With HSE03, we obtain for a Ga3NPSb(100) slab in No. 44 (3.7-Å-thick slab) an electron work function of 4.3 eV.

With PBEsol, we obtain for a PdCu4(010) slab in No. 12 (3.7-Å-thick slab) (remark: doubtful) an electron work function of 4.9 eV.

With HSE03, we obtain for a (001) film of TaPt2 (about 8 Å thick ({11-20} on the underlying hexagonal axes)) (remark: doubtful: this k-mesh is coarse for a metal) an electron work function of 4.0 eV.

With PBEsol, we obtain for a PdBiSe(001) slab in No. 198 (9.6-Å-thick slab) an electron work function of 4.4 eV.

Calculations on an Ag4Al3(010) slab in No. 8 (5.9-Å-thick slab) with HSE06 yield an electron work function of 4.1 eV.

Calculations on a CaF2-type nickel disilicide(311) slab (14.6-Å-thick slab) with optPBE-vdW yield an electron work function of 5.0 eV. Experimentally, NiSi2 (Fm-3m) has a work function of 5.03 eV.

Calculations on an Y2Ta2C3(001) slab in No. 12 (10.9-Å-thick slab) with r²SCAN+D3(BJ) yield an electron work function of 3.9 eV.

With r²SCAN, we obtain for a MgLa2Pt2Al3(010) slab in No. 8 (8.7-Å-thick slab) an electron work function of 3.8 eV.